According to HSE06-D3(BJ)//r2SCAN+rVV10 with a ωB97M-V cluster correction, the etch step (*N)2(*NH)GeF + HF(g) → (*N)2GeF2···*NH2 (HF adding across the Ge-N back bond (to *NH); Ge in place of the reacting Si atom) on (0001) face of beta-Si3N4 carrying 6.0 NH2 and 6.0 NH groups per square nanometer (computational cell spanning 1.50 nm² in the surface plane) (remark: r2SCAN+rVV10 missed its lab check on barriers; a higher saddle may lie on the way) has a barrier height ΔE‡ above the adsorbed pre-reaction complex of 1.15 eV, an E(TS) − E(separated reactants) of 0.43 eV and a back-reaction barrier of 0.46 eV.
According to RPBE//r2SCAN+rVV10, the reaction MoCp2H2 → C10H11Mo* + H* (by C-H scission; MoCp2H2 = bis(cyclopentadienyl)dihydridomolybdenum) on bare Ru(0001) slab (cell footprint 1.01 nm²) (remark: r2SCAN+rVV10 missed its lab check on barriers; crowded by its periodic images; the adsorbed molecule has a nearly broken bond) has a barrier height measured from the adsorbed state of 0.97 eV.
According to ωB97M-V//r2SCAN+rVV10, the reaction HfCl4 → HfCl3* + Cl* on a-InGaZnO4 slab with 6.9 surface OH per nm² (cell footprint 1.16 nm²) (remark: r2SCAN+rVV10 missed its lab check on barriers; a lower path may exist; an unconfirmed saddle; includes a rearrangement of the surface; one patch of a glass that a learned potential made; other bonds change too; the adsorbed molecule has a nearly broken bond; the slab has a lower form) has a barrier height measured from the adsorbed state of 1.50 eV.
According to HSE06-D3(BJ)//r2SCAN+rVV10 with a ωB97M-V cluster correction, the etch step (*Si)2(*SiH)CF + HF(g) → (*Si)(*SiH)CHF + *SiF (HF breaking the C-Si back bond; C in place of the reacting Si atom) on Si(100)(2×1) with two H atoms per dimer (one on each Si) (computational cell spanning 1.18 nm² in the surface plane) (remark: r2SCAN+rVV10 missed its lab check on barriers) has a barrier height ΔE‡ above the adsorbed pre-reaction complex of 1.90 eV, an E(TS) − E(separated reactants) of 1.54 eV and a back-reaction barrier of 2.46 eV.
According to HSE06-D3(BJ)//r2SCAN+rVV10, the reaction O-H* + Ni(acac)2 → O-Ni(acac)* + Hacac (first ligand exchange) on α-cristobalite SiO2(101) surface with a single-silanol density of 4.9 nm⁻² (cell cross-section 1.63 nm² parallel to the surface) (remark: r2SCAN+rVV10 missed its lab check on barriers; a spin crossing wasn't calculated; its electronic state is in doubt) has a ΔE‡ (from the adsorbed state) of 0.87 eV, an apparent activation energy (TS relative to the separated reactants) of -0.58 eV and an energy barrier of the reverse surface reaction, from adsorbed products of 0.19 eV.
According to RPBE//r2SCAN+rVV10, the reaction H* + H* → H2(g) (recombinative desorption) at the two atoms of one dimer (Ge-H and Ge-H) on otherwise clean Ge(001)-2×1, strained by −1.5% in its plane (2.48 nm² cell) (remark: r2SCAN+rVV10 missed its lab check on barriers; a higher saddle may lie on the way; other bonds change too; the surface rearranged as it relaxed) has a forward activation energy of 1.74 eV and an energy barrier of the reverse surface reaction, from adsorbed products of 1.04 eV.
At the RPBE//r2SCAN+rVV10 level, the reaction PH3(g) → PH2* + H* (dissociative adsorption; PH2 goes to the Ga atom and H to the As atom) at a threefold atom at the trench's edge and the dimer atom that it bears (bare Ga and bare As) on clean GaAs(001)-β2(2×4) (2.55 nm² cell) (remark: r2SCAN+rVV10 missed its lab check on barriers) shows a ΔE‡ (from the adsorbed state) of 1.11 eV, an apparent activation energy (TS relative to the separated reactants) of 0.92 eV and a reverse barrier height Eb,rev of 1.05 eV.
According to optB88-vdW//r2SCAN+rVV10, the reaction O-H* + Si(nPr)(OMe)3 → O-Si(nPr)(OMe)2* + MeOH (Si(nPr)(OMe)3 = trimethoxy(propyl)silane) on a-HfO2 slab with 6.7 surface OH per nm² (cell footprint 1.19 nm²) (remark: r2SCAN+rVV10 missed its lab check on barriers; one patch of a glass that a learned potential made) has a barrier height measured from the adsorbed state of 0.81 eV and an apparent barrier (transition state vs. separated reactants) of -0.77 eV.